Calculated properties

## Ca<sub>3</sub>Mg<sub>2</sub>Ga<sub>4</sub> intermetallic (No. 12), (0 1 0) surface plane, 9.0 Å film
BEEF-vdW results
remark: doubtful: it includes the strain energy of another functional's geometry
surface energy: 0.78 J/m2

## Y<sub>3</sub>AgZn<sub>2</sub> intermetallic (No. 123), (1 1 0) surface plane, 5.0 Å film
PET-OMAD-S (machine-learned potential) results
surface energy: 1.01 J/m2

## BaSr<sub>2</sub>Pd intermetallic (No. 63), (0 0 1) surface plane, 10.4 Å film
DFT (r2SCAN) results
surface energy: 0.36 J/m2

## La<sub>3</sub>Zn<sub>2</sub>Ga intermetallic (No. 65), (1 0 0) surface plane, 10.5 Å film
DFT (r2SCAN) results
surface energy: 0.80 J/m2

## magnesium orthovanadate (Mg<sub>3</sub>V<sub>2</sub>O<sub>8</sub>) (No. 166), (0001) surface plane, 4.6 Å film
LDA+U results
remark: doubtful: it includes the strain energy of another functional's geometry
surface energy: 2.33 J/m2

## barium gold arsenide (BaAu<sub>4</sub>As<sub>2</sub>) (No. 12), (1 0 0) surface plane, 8.0 Å film
DFT-PBEsol results
surface energy: 0.41 J/m2

## LaYRuCu intermetallic (No. 216), (1 1 0) surface plane, 9.8 Å film
WC results
remark: doubtful: it includes the strain energy of another functional's geometry
surface energy: 1.19 J/m2

## lanthanum bismuth selenide (La<sub>3</sub>BiSe<sub>2</sub>) (No. 164), (10-10) surface plane, 3.8 Å film
DFT (r2SCAN) results
surface energy: 0.93 J/m2

## indium tantalum oxide (InTaO<sub>3</sub>) (No. 12), (0 1 0) surface plane, 8.3 Å film
DFT-PBEsol results
surface energy: 0.84 J/m2

## Ru<sub>2</sub>CoNi intermetallic (No. 166), (11-20) surface plane, 5.2 Å film
DFT-PBEsol results
surface energy: 2.98 J/m2

## NbPt<sub>2</sub> intermetallic (No. 71), (1 1 0) surface plane, 4.6 Å film
HISS results
remark: doubtful: it includes the strain energy of another functional's geometry
surface energy: 2.01 J/m2

## CdZn<sub>2</sub>SSe<sub>2</sub>(1 0 0) slab (No. 119), 6.0 Å film
DFT-PBEsol results
surface energy: 0.43 J/m2

## L12 PtNi<sub>3</sub>(1 1 1) slab (No. 221), 4.2 Å film
DFT-PBEsol results
surface energy: 2.11 J/m2

## Sr<sub>2</sub>Zr<sub>2</sub>Sb<sub>2</sub>OF<sub>2</sub>(1 0 0) slab (No. 139), 8.6 Å film
SevenNet-0 (machine-learned potential) results
surface energy: 0.68 J/m2

## platinum nickel silicide (PtNi<sub>2</sub>Si<sub>3</sub>) (No. 160), (11-20) surface plane, 3.7 Å film
DFT-PBEsol results
remark: doubtful: the cells may differ in a second way, such as a distortion that only some of them made, so their differences needn't come from the stated change
surface energy: 1.56 J/m2

## WGeAs(1 1 0) slab (No. 12), 12.1 Å film
BEEF-vdW results
remark: doubtful: it includes the strain energy of another functional's geometry
surface energy: 1.46 J/m2

## Mg<sub>2</sub>ScPd<sub>2</sub> intermetallic (No. 164), (11-20) surface plane, 9.0 Å film
hybrid DFT (HSE06) results
remark: doubtful: it includes the strain energy of another functional's geometry
surface energy: 1.08 J/m2

## B<sub>5</sub>P<sub>2</sub>AsSb<sub>2</sub>(11-20) slab (No. 160), 3.4 Å film
hybrid DFT (HSE06) results
remark: doubtful: it includes the strain energy of another functional's geometry
surface energy: 0.94 J/m2

## rhodium iridium telluride (RhIr<sub>2</sub>Te<sub>6</sub>) (No. 12), (1 1 0) surface plane, 7.9 Å film
PET-OMat-S (machine-learned potential) results
surface energy: 0.85 J/m2

## VRh<sub>2</sub>Ga intermetallic (No. 123), (1 1 0) surface plane, 7.9 Å film
DFT (r2SCAN) results
surface energy: 2.12 J/m2

## YPd2Sn (P63/mmc), (10-10) surface, 11.8 Å film
HISS results
remark: doubtful: it includes the strain energy of another functional's geometry
surface energy: 1.51 J/m2

## calcium rhodium cobalt phosphide (CaRhCoP<sub>2</sub>) (No. 119), (1 0 0) surface plane, 3.9 Å film
hybrid DFT (HSE06) results
remark: doubtful: it includes the strain energy of another functional's geometry
surface energy: 1.35 J/m2

## TiTaB3 (Cmcm), (001) surface, 6.1 Å film
hybrid DFT (HSE06) results
remark: doubtful: it includes the strain energy of another functional's geometry
surface energy: 4.05 J/m2

## AgIn<sub>3</sub> intermetallic (No. 187), (11-20) surface plane, 4.8 Å film
hybrid DFT (HSE06) results
remark: doubtful: it includes the strain energy of another functional's geometry
surface energy: 0.46 J/m2

## lanthanum aluminum silicide (LaAlSi<sub>2</sub>) (No. 164), (11-20) surface plane, 8.3 Å film
BEEF-vdW results
remark: doubtful: it includes the strain energy of another functional's geometry
surface energy: 0.99 J/m2

## SiGe<sub>2</sub>N<sub>4</sub>(0 1 0) slab (No. 11), 4.5 Å film
DFT (r2SCAN) results
surface energy: 2.61 J/m2

## GdPd<sub>2</sub>In intermetallic (No. 225), (1 1 0) surface plane, 4.8 Å film
DFT-PBEsol results
surface energy: 0.95 J/m2

## sodium zinc arsenate (NaZnAsO<sub>4</sub>) (No. 82), (1 0 0) surface plane, 12.8 Å film
DFT (r2SCAN) results
surface energy: 0.68 J/m2

## titanium ruthenium silicide (TiRuSi) (No. 62), (1 0 0) surface plane, 9.0 Å film
DFT-PBEsol results
surface energy: 2.82 J/m2

## Hf<sub>2</sub>CSi(11-20) slab (No. 194), 4.9 Å film
DFT-PBEsol results
surface energy: 2.52 J/m2

## MgZrPd2 (Fm-3m), (110) surface, 11.4 Å film
rVV10 results
remark: doubtful: it includes the strain energy of another functional's geometry
surface energy: 1.50 J/m2

## AlBN2 (R3m), (11-20) surface, 7.1 Å film
PET-OMAD-S (machine-learned potential) results
surface energy: 1.35 J/m2